Simulation summary

formula	space group	functional	theoretical E_g (direct) [eV]
ordered Mg0.5Zn0.5Se	R3m	GLLB-SC	3.097
ordered GaP0.75Sb0.25	R3m	r2SCAN	0.178
Mg2TiZrO6	R3	PBEsol0	6.329
Zn3MgCa2O6	R3	HSE06@PBE	3.328